DFT results

With r2SCAN+rVV10, we obtain for the reaction Si-C + HBr → Si-Br + H-C of one molecule with one Si-C bond in hydrogenated amorphous silicon carbide (SiC:H) with 42% H (modelled as Si40C44H60) (at one 1.88 Å bond picked as typical, with the attacked Si bonded to 4 C, and the leaving C to 2 H and 2 Si at angles of 107°, 108° and 111° to the bond, in the product) (remark: the glass is a bond-switching model) a distance of the departing carbon atom from the attacked silicon atom of 3.45 Å, a Si(attacked)–Br(molecule) distance of 2.27 Å, a d(Br_molecule–H_transferred) of 2.73 Å and a C(leaving)–H(transferred) distance of 1.08 Å.

With r2SCAN+rVV10, we obtain for the reaction Si-C + H2S → Si-SH + H-C of one molecule with one Si-C bond in bridged organosilica glass (SiCOH) with 25% CH2 and 75% O bridges (simulated as Si32C16O48H32) (reactant state with the molecule at one bond selected as typical: 1.85 Å long, 2 O and 2 C on the attacked Si, 2 H and 2 Si on the outgoing C, whose other bonds lie at 110°, 110° and 111° to it) (remark: the glass is a bond-switching model) a distance of the departing carbon atom from the attacked silicon atom of 1.85 Å, a Si(attacked)–S(molecule) distance of 4.53 Å, a d(S_molecule–H_transferred) of 1.35 Å and a C(leaving)–H(transferred) distance of 3.69 Å.